Simulation summary

Crystal	Space group	Theory	Hole effective mass (harmonic mean over directions) [m_e]	Mixing enthalpy with respect to I4̄2m Li₂RaGeSe₄ and I4̄2m Li₂RaGeTe₄ [meV/atom]
RaLi₂GeTe₂Se₂	Fmm2, no. 42	PBEsol	0.664	11.54